HfSiO4 [I41/amd], Ni on Si's site | r²SCAN with HSE06 band edges (remark: less sure for a partly filled d or f shell; the host's gap may be too narrow; this method missed its lab check) | (+1/0) donor level above the valence band: 1.05 eV | (+1/0) donor level below the conduction band: 6.19 eV | (0/−1) acceptor level above the valence band: 1.83 eV | (0/−1) acceptor level below the conduction band: 5.41 eV | (−1/−2) double acceptor level above the valence band: 3.84 eV | (−1/−2) double acceptor level below the conduction band: 3.40 eV
monoclinic ZrO2 [P21/c], W on Zr's site, charge -1, spin 3/2, about C1 symmetry, nucleus: Zr with 7 O at 2.05 to 2.27 Å, 3.18 Å from the atom with the most spin | PBEsol on HSE06 geometries (remark: hardly checked against measurements for such a metal; the isotropic part lacks core polarization) | anisotropic component (A∥ − A_iso)/2 of the ⁹¹Zr hyperfine tensor: -0.33 MHz
surface reaction Ni(CH₃CH(CH₃)NCHCHNC(CH₃)CH₃)(ads) → Ni(ads) + CH₃CH(CH₃)NCHCHNC(CH₃)CH₃(ads) on Ni₂Al₃(101̄1) (Al termination) | optB88-vdW//rev-vdW-DF2 (remark: this method puts whole depositions too far uphill) | surface reaction energy ΔE, each adsorbate in its own cell: -0.53 eV
amorphous In-Ga-Zn oxide (In:Ga:Zn = 4:1:1), O atom (bonded to 3 In and 1 Zn at 2.05 to 2.32 Å), defect-free, quenched sample 7 | LAK on r²SCAN geometries (remark: such values missed their lab check; a learned potential made the glass) | ¹⁷O quadrupole coupling C_Q (eQV_zz/h): -1.41 MHz
bare (100) surface of ZrN, ordered monolayer of the amine C8H19N (R-NH2 → RNH2*, R = octyl), 4.77 molecules per nm², 1 per cell | optB88-vdW on rev-vdW-DF2 geometries (remark: this kind of calculation missed its lab check; such changes were mostly too negative; noisy by about 0.05 eV; its size may be too small, as electrons can leak through the layer) | Φ_coated − Φ_uncoated: -1.10 eV
α-Al2O3 [R-3c], C on Al's site next to Mg on Al's site, charge +1, spin 1/2, about C1 symmetry, nucleus: Al with 6 O at 1.82 to 1.99 Å, 1.82 Å from the atom with the most spin | DD-PBE0 on HSE06 geometries | ²⁷Al quadrupolar coupling constant: -3.20 MHz | ∫(ρ↑ − ρ↓) dV over the atom's Voronoi cell: -0.007 electrons
OH/H-terminated Si(100)-(2×1) (one of each per dimer, all OH on the same side of the row) after replacement of 0.8 OH per nm² by F, recoil ejection of SiF from the surface, kick along the outward normal to the group SiF as a whole, which has 3 Si-Si bonds to the surface and whose Si lies 2.11 Å below the highest atom, 1.18 nm² cell at 0 K, one trajectory after a recoil of 8.701 eV | r²SCAN molecular dynamics | potential energy change at 8.8 fs: 0.97 eV | potential energy change at 19.3 fs: 2.98 eV | potential energy change at 29.8 fs: 4.51 eV | potential energy change at 44.8 fs: 5.42 eV | potential energy change at 59.8 fs: 5.67 eV | potential energy change at 79.3 fs: 6.32 eV
HfO2/SiO2 on Si0.75Ge0.25(001) strained to Si, Si atom (bonded to 2 H at 1.48 to 1.50 Å, 1 O at 1.65 Å and 1 Ge at 2.38 Å; bonded to the added H; 0.3 Å into the amorphous SiO2 from the Si0.75Ge0.25/SiO2 interface at the channel's lower face) at interstitial H (charge -1; 1.3 Å into the amorphous SiO2 from the Si0.75Ge0.25/SiO2 interface at the channel's lower face) in a stack | PBEsol ΔSCF on HSE06 geometries (remark: atoms' shifts narrowly missed their lab check; one small model of the interface; the alloy is an ordered stand-in; the frozen core made Si's shifts 12% too large in test molecules) | Si 2p core-level shift relative to the same atom in the defect-free structure: -0.30 eV | Si 2p initial-state shift referenced to the same atom without the defect: -0.52 eV | final-state term of ΔEB(Si 2p) relative to the same atom in the defect-free model: 0.22 eV
gaseous AlMe2(NC4H8), name: dimethyl(pyrrolidino)aluminium | r²SCAN-D4//ωB97X-D3(BJ) (remark: not checked against measurements) | ionization energy (adiabatic): 7.21 eV
amorphous SiO₂ surface with 4.1 OH groups per nm², band of the O-H stretch of hydrogen-bonded OH bonded to Ru and Si (one mode per cell) at the reacting site before the step O-H* + O-Ru(EtCp)* → (O)2Ru* + EtCpH (earlier: Ru(EtCp)(dmpd) binds at O-H and loses dmpd as Hdmpd; dmpd = 2,4-dimethylpentadienyl), 1.5 nm² cell | rev-vdW-DF2 (remark: not checked against measurements; one small patch, and a learned potential made the glass) | IR intensity per cell with the field normal to the surface: 70 km/mol
an isolated pair of neutral Ta and Pb atoms, lowest electronic state found, spin-unrestricted | scalar-relativistic r²SCAN | twice the total spin projection (2S_z) at 0.45 Å: 1 | twice the total spin projection (2S_z) at 0.5 Å: 1 | twice the total spin projection (2S_z) at 0.6 Å: 1 | twice the total spin projection (2S_z) at 0.7 Å: 1 | twice the total spin projection (2S_z) at 0.8 Å: 1 | twice the total spin projection (2S_z) at 0.9 Å: 1
cubic HfN [Fm3̄m], substrate-free layer, 0.68 nm thick, parallel to the (100) plane, 3 atomic layers | RPBE on rescaled r²SCAN geometries (remark: this method missed its lab check on elements' work functions) | work function: 2.17 eV
ferroelectric orthorhombic HfO₂, Y–C defect pair (Y_Hf–C_O), charge 0, spin 1/2, on the O site with 4 Hf at a mean 2.18 Å, about C1 symmetry, nucleus: Hf with 6 O at 2.03 to 2.23 Å and 1 C at 2.21 Å, 2.21 Å from the atom with the most spin | PBEsol on HSE06 geometries (remark: the electron may be partly the host's own) | ∫(ρ↑ − ρ↓) dV over the atom's Voronoi cell: 0.002 electrons
a bilayer of ZrSSe (S-Zr-Se from the bottom) on GaSe sliding from AbbA BcA to AbbA CaB stacking, sites lettered from the bottom, anions in capitals, strained to a common lattice | optB86b-vdW (remark: not checked against measurements) | lattice parameter: 3.741 Å | change in the electrostatic potential offset (upper vacuum plateau minus lower): 52.9 mV | switchable P_2D (half the absolute change in vertical dipole per area): 0.234 pC/m
the reaction SiHOC(CF3)(CHC(CF3)(O))* → SiOC(CF3)(CHC(CF3)(O))* + H* on Rh(100) | RPBE//rev-vdW-DF2 (remark: not checked against measurements) | surface reaction energy ΔE, each adsorbate in its own cell: -0.58 eV
aqueous oxidation of the Si-H bond of Si(CH3)3-H (a cluster model of hydrogen-rich SiC or SiCO) by HO2⁻, 3 further explicit waters, etchant at 1 mol/L, multistep oxidation | LC-ωPBE-D3(BJ)/SMD//B3LYP-D4 (remark: this method missed its lab check; the change with temperature is unreliable) | log10 of the Eyring rate constant per bond (s⁻¹) at 80 °C and 1 M etchant: -8.5
SiH3Cl adsorbed on Ni-terminated δ-Ni2Si(100) (axes b < a < c) precovered with 22.9 Ni per nm², 1.05 nm² cell | rev-vdW-DF2 (remark: an adsorbed state may be short-lived; it may split as it lands) | smallest bond length between Si of the adsorbate and Ni of the surface: 2.27 Å | smallest bond length between H of the adsorbate and Ni of the surface: 1.50 Å | longest intra-adsorbate Si-H bond length: 1.88 Å | silicon–chlorine bond length in the adsorbate: 2.12 Å
β-Ga₂O₃, P dopant on an O site (P_O), on the O site with 3 Ga neighbours at a mean 1.87 Å, net spin 1 μB at charge +2 and 0 μB at charge +1, in a metastable form at charge +2 | DFT-r2SCAN (remark: one charge is never the lowest (negative U); the host also self-traps holes; from an extrapolated curve; such barriers missed their lab check, and real ones can be far lower) | Marcus barrier for hole capture in charge state +1: 0.09 eV
hexagonal Ti [P6₃/mmc], substrate-free layer, 1.11 nm thick, parallel to the (101̄1) plane, 10 atomic layers, both faces Ti-terminated and cut 0.37 Å above the next layer | DFT-r2SCAN (remark: magnetic here, unlike the bulk, perhaps spuriously; functionals differ widely on its moments) | N(EF): 0.676 states/(eV atom)
bare Ta(110), surface Ta atom (bonded to 2 H and 10 Ta; level with the adsorbate-free surface's top heavy atom; one of 2 alike) beside reacted GeH4 (split into GeH (on Ta) and 3 × H (on Ta)), coverage 0.81 per nm² | r²SCAN on r²SCAN+rVV10 geometries (remark: other products may be lower) | ground-state q_Bader(Ta): 0.32 e | Bader charge of Ta with the core hole (hole charge included): -0.39 e | spread of the Ta 4f7/2 initial-state shifts across like atoms (highest minus lowest): 0.11 eV
diffusion of Pt along the coincidence interface between Ir(111) and Ti-terminated TiN(111), matched at 16:13 surface cells, rotated by 13.9°, TiN strained by 0.8% and 0.8% | DFT-r2SCAN (remark: this method missed its lab check; an idealized interface) | substitutional Pt energy relative to the most stable Pt site there: 0.00 eV
aqueous oxidation of the Si-Sb bond of SiH2(OH)-SbH2 (a cluster model of antimony-doped silicon) by H2O2 with NH3, 3 further explicit waters, etchant at 1 mol/L, its parts already together, multistep oxidation | r²SCAN-D4/SMD//B3LYP-D4 (remark: this method missed its lab check) | free energy of activation ΔG_act (25 °C, max. rise from reactants or any prior minimum): 42.1 kJ/mol | log10 of the Eyring rate constant per bond (s⁻¹) at 25 °C and 1 M preassociated etchant: 5.4
bare Mo(110), Co atom (in C11H10Co2O5; bonded to 4 C and Co, and to Mo of the surface) of the adsorbed product of the step CCTBA → CO* + C11H10Co2O5* (CCTBA dissociates at its Co-C bond), coverage 0.89 per nm² | r²SCAN on r²SCAN+rVV10 geometries (remark: the product may have lower forms) | ground-state q_Bader(Co): 0.43 e | Bader charge of Co with the core hole (hole charge included): 0.31 e | adsorbate's uptake of Bader electrons in response to core ionisation (overstates the charge transfer): 0.97
the reactant complex of the gas-phase oxidative addition Rh(Me-amd)(CO)2 + SiH2Cl2 → RhH(Me-amd)(SiHCl2)(CO)2, singlet; Me-amd: N,N'-dimethylacetamidinate | r²SCAN-D4//ωB97X-D3(BJ) (remark: not checked against measurements) | relative enthalpy at 298 K (vs. separated reactants): -22.8 kJ/mol
non-crystalline Y₂Si₂O₇, one H2O molecule, at one cell's bottleneck, centred 1.81 Å from the nearest atom of the undisturbed glass, closest contact H to O 1.35 Å | r²SCAN+rVV10 (remark: not checked against measurements; a learned potential made the glass; bonds of the glass change; for the intact gas, which may also react with the glass; the gas reacts beyond the saddle; a lower path may be missing) | gas permeation barrier, taken as the maximum insertion energy along the easiest path through the glass with respect to the free gas: 1.76 eV | bottleneck energy of the easiest diffusion path through the glass, relative to the most stable site: 2.71 eV | zero-point energy correction to the permeation barrier: 0.06 eV
amorphous In-Ga-Zn-O (In:Ga:Zn = 1:2:1), Ga atom (bonded to 4 O; to 5 O without the defect; 2.59 Å from the defect) at interstitial H (charge -1; as a hydroxyl; nearest metals Zn at 2.5 Å, Zn at 2.5 Å, Ga at 2.6 Å, Ga at 2.6 Å and Ga at 2.9 Å) | HSE06 on r²SCAN geometries (remark: such values missed their lab check; a learned potential made the glass; metals trap two of the electrons, and in HSE06 such forms are almost never as stable as charge +1; includes a lasting rearrangement of the glass) | ⁷¹Ga C_Q: 15.3 MHz
reaction Ir(CH₂CHCH₂)₂* + H* → Ir(CH₂CHCH₂)* + CH₃CHCH₂* on the Ir(100) surface | RPBE//rev-vdW-DF2 (remark: only an estimate, as no saddle converged) | Ea relative to separately adsorbed reactants: 1.37 eV
single Rh-for-Ti substitution 5.1 Å under the mixed Si–Ti termination of Ti₅Si₃(0001) | BEEF-vdW on rescaled rev-vdW-DF2 geometries (remark: the same calculation in rev-vdW-DF2 missed its lab check on pure metals) | ΔE_sub (Rh from Rh(s), Ti to Ti(s)): 0.35 eV
indium zinc oxide (amorphous, 1 In per 2 Zn), O atom (bonded to 3 In and 1 Zn; 3.09 Å from the defect) at an O vacancy (charge 0; the missing O was bonded to 1 In and 3 Zn; nearest metals Zn at 1.7 Å, Zn at 1.8 Å, In at 2.2 Å, Zn at 2.7 Å and In at 3.0 Å) | LAK on r²SCAN geometries (remark: such values missed their lab check; a learned potential made the glass; it may ionize in a larger cell; includes a lasting rearrangement of the glass) | ¹⁷O quadrupole coupling C_Q (eQV_zz/h): -2.64 MHz
boundary diffusion of Co in hcp Ru along the (112̄3)[11̄00] symmetric tilt boundary | DFT-PBEsol (remark: the same calculation in r2SCAN missed its lab check) | migration energy of the Co–vacancy pair on Ru sites along [11̄00]: 1.16 eV | migration energy of the Co–vacancy pair on Ru sites along [112̄2̄]: 1.16 eV | activation energy for migration of the Co interstitial or interstitialcy along [11̄00]: 0.65 eV
cubic ScAl [Pm3̄m], boron trapped by the scandium vacancy, B next to 4 Al and 3 Sc | DFT-r2SCAN | B vibrational energy ħω (lowest of three modes, frozen host lattice): 36 meV | B vibrational energy ħω (middle of three modes, frozen host lattice): 36 meV | highest of the three localised-mode energies of boron (frozen host): 53 meV
(100)-oriented Si₀.₅Ge₀.₅ with a 2×1 surface whose dimer atoms each carry one H, etch step (*Ge)(*Si)(*SiH)Ge(OH) + H2O(g) + H2O(g) → (*Ge)(*Si)Ge(OH)2 + *SiH2 + H2O(g) (H2O breaking the Ge-Si dimer bond, with a second H2O as the proton's relay), at the Ge that starts bonded to O at 1.81, Si at 2.40, Si at 2.48 and Ge at 2.45 Å, whose 2.48 Å bond breaks, 1.22 nm² cell | r²SCAN+rVV10 (remark: its k-points omit Γ, so the gap may be too wide; one random arrangement of the alloy) | calculated thin-slab energy gap before the reaction step, taking surface states into account: 1.65 eV | calculated electronic band gap of the thin slab model at the end of the step, including surface states, with any evolved gas removed: 1.72 eV